{"formula": "one H atom on suspended 1H-MoS2 monolayer with a closest-spaced top–bottom pair of S vacancies", "xc": "transition-state theory on RPBE-D3(0) on r2SCAN+rVV10 geometries", "remark": "not checked against measurements; only between two bound sites, not for getting free; leaving the opening costs more; rough, by a factor of ten or more; no tunnelling", "log_10[k(25 °C)/s⁻¹] for crossing the sheet-penetration barrier from the site where it lands": 6.1, "log_10[k(400 °C)/s⁻¹] for crossing the sheet-penetration barrier from the site where it lands": 10.0}